Calculated properties

* cubic Ba3Nb4O12 in Im-3m, neutral hydrogen interstitial, 38-atom supercell: PBEsol+DMFT largest lasting moment of a d shell in the paramagnet 0.170 μB, largest instantaneous moment of a d shell 1.456 μB
* RhAsTe in P21/c, (010) surface, 12.3 Å film: r2SCAN surface energy 1.04 J/m2
* tetragonal Nb3WMo4 in P4/mmm, tantalum replacing molybdenum (8-fold site), dopant: Ta, 25%: LDA density of states within about 0.4 eV of the Fermi level 0.670 states/eV per atom
* hexagonal Nb3MoN4 in P-6m2, neutral niobium vacancy (site 1 of 2), 32-atom supercell: r2SCAN+SOC density of states within about 0.4 eV of the Fermi level 0.413 states/eV per atom
* Zr2RuGe2 in P4/mbm, (100) surface, 12.9 Å film: PBEsol density of states within about 0.2 eV of the Fermi level 0.634 states/eV per atom
* tetragonal InAl2NP2(100) slab in I-4m2, 5.6 Å thick film: r2SCAN+SOC ionization energy 4.75 eV
* monoclinic V8Mo3(110) slab in C2/m, 7.9 Å thick film: HSE06 density of states within about 0.2 eV of the Fermi level 0.727 states/eV per atom
* tetragonal Rb3Cd2Cl7(100) slab in I4/mmm, 7.8 Å thick film: vdW-DF3-opt1 (remark: doubtful: it includes the strain energy of another functional's geometry) surface energy 0.26 J/m2
* trigonal Ru2CoNi3Al6 in P3m1, neutral nickel vacancy (site 1 of 3), 36-atom supercell: PBEsol density of states within about 0.4 eV of the Fermi level 0.454 states/eV per atom
* W4S3Se5 in Pm: rev-vdW-DF2 calculated widest gap near the Fermi level 0.894 eV, calculated gap between filled and empty levels 0.894 eV
* GaAlO2 in R-3m, Pb substituting for Al, 25% Pb: r2SCAN lattice constant a 2.940 Å, lattice constant c 19.15 Å, mean distance from the doped site to its 6 nearest neighbours 2.116 Å, change in volume per atom 16.07 %
* tetragonal zinc silicate in I-42d, copper replacing silicon, on 1 of 4 sublattice sites: PBEsol net spin moment of the cell 2.997 μB, largest spin moment on one atom 0.961 μB
* Hf2Au2In in P42/mnm, Pb substituting for In, 1 in 8: PBEsol density of states within about 0.4 eV of the Fermi level 0.565 states/eV per atom
* cubic MgZrPdCu(110) slab in F-43m, 6.8 Å thick film: PET-OMat-S (machine-learned potential) surface energy 1.33 J/m2
* tetragonal Ru4CoAl5(101) slab in P4/mmm, 11.6 Å thick film: r2SCAN work function 3.92 eV
* VNCl4 in P-1, neutral N interstitial, 36-atom cell: rVV10 net spin moment of the cell 3 μB, largest spin moment on one atom 1.530 μB
* tetragonal ordered PbSe0.5Te0.5 in I41/amd: r2SCAN lattice constant a 6.377 Å, lattice constant c 12.70 Å
* orthorhombic YIrGe(110) slab in Pnma, 5.4 Å thick film: HSE06 work function 3.54 eV
* ordered MoS1.25Se0.5Te0.25, neutral tellurium-on-selenium antisite (site 2 of 2) in a sheet, 36-atom supercell: HSE06 calculated widest gap near the Fermi level 2.064 eV, calculated gap between filled and empty levels 2.064 eV
* Ni9Pb2Ge in P-3m1: PBEsol volume 12.5 Å³/atom
* cubic SiN2 in Pa-3: DD-RSH-CAM calculated widest gap near the Fermi level 7.497 eV, calculated gap between filled and empty levels 7.497 eV
* tetragonal Mg4HfAg5(101) slab in P4/mmm, 12.5 Å thick film: mBEEF density of states within about 0.2 eV of the Fermi level 0.476 states/eV per atom
* monoclinic TiSn3S4Se4 in Pm: r2SCAN+D3(BJ) lattice constant a 6.413 Å, lattice constant b 3.677 Å, lattice constant c 12.09 Å
* scheelite-type SrMoO4 in I41/a, Zn substituting for Mo, 1 in 8: HSE06 (remark: doubtful) calculated widest gap near the Fermi level 3.089 eV